Simulation summary

Ir2Nb3Ti3 in No. 155, neutral Nb on the Ir site, 32-atom cell; HSE06 hybrid DFT; DOS near EF (about ±0.4 eV) 0.692 states/eV per atom
Zr2Y3N4 in No. 164; HSE06 hybrid DFT; DOS near EF (about ±0.4 eV) 0.317 states/eV per atom
Cu4Hf3Si2 in No. 189; GGA-PBEsol; DOS near EF (about ±0.4 eV) 0.336 states/eV per atom
ZnY6Se5 in No. 12, neutral Zn self-interstitial, 36-atom cell; BEEF-vdW; DOS near EF (about ±0.4 eV) 0.417 states/eV per atom
Ru5Mo2W in No. 42, neutral missing W atom, 32-atom cell; GGA-PBEsol; DOS near EF (about ±0.4 eV) 0.943 states/eV per atom
In2AuNi3 in No. 187, neutral Au on the In site (9-fold site), 36-atom cell; r2SCAN+rVV10; DOS near EF (about ±0.4 eV) 0.811 states/eV per atom
LaScAl2 in Fm-3m, neutral Al vacancy, 64-atom cell; r2SCAN+SOC; DOS near EF (about ±0.4 eV) 0.502 states/eV per atom
Ru3Co5Zr6Mg2 in No. 6; r2SCAN meta-GGA; DOS near EF (about ±0.4 eV) 0.467 states/eV per atom; spin polarisation in the vicinity of the Fermi level 16.48 %; highest spin magnetic moment among all atomic sites 1.254 Bohr magnetons; formation energy referenced to the R-3m phases of MgZr3Ru4 and MgZr3Co4 13.04 meV/atom
Co6Hf2B in No. 123, neutral Hf on the Co site (13-fold site), 36-atom cell; HISS; DOS near EF (about ±0.4 eV) 0.215 states/eV per atom; spin polarisation in the vicinity of the Fermi level 54.81 %; total spin magnetic moment of the cell 23 Bohr magnetons; highest spin magnetic moment among all atomic sites 2.148 Bohr magnetons
TaLaGe in No. 129, Ge-site Ga, 1 in 8; r2SCAN+SOC; DOS near EF (about ±0.4 eV) 0.726 states/eV per atom
ZrSb in No. 63; r2SCAN meta-GGA; DOS near EF (about ±0.4 eV) 0.571 states/eV per atom
Ca5SbP2 in No. 69; HSEsol; DOS near EF (about ±0.4 eV) 0.249 states/eV per atom
Ga2InCa5 in No. 69, neutral In self-interstitial, 32-atom cell; mBEEF; DOS near EF (about ±0.4 eV) 0.673 states/eV per atom
ZnMoNb2 in No. 123, Zn-site Cu, 10% Cu; r2SCAN+SOC; DOS near EF (about ±0.4 eV) 0.544 states/eV per atom
Ni6TaHf in No. 187; GGA-PBEsol; DOS near EF (about ±0.4 eV) 0.459 states/eV per atom
PtTiBa in No. 129, Pt-site Au, 1 in 8; HSE06 hybrid DFT; DOS near EF (about ±0.4 eV) 0.887 states/eV per atom